Computed values

TPSS run on δ-tungsten mononitride, +5.4% shear strain between [11-20] and [0001] finished: density of states N(E) averaged over approximately EF ± 0.2 eV = 0.519 states/eV per atom, mean Fermi speed = 6.789 10⁵ m/s
GGA-PBEsol run on PtSi (space group Pm-3m) finished: density of states N(E) averaged over approximately EF ± 0.2 eV = 0.326 states/eV per atom, mean Fermi speed = 9.859 10⁵ m/s, total-energy difference E − E_Pnma = 445.1 meV atom⁻¹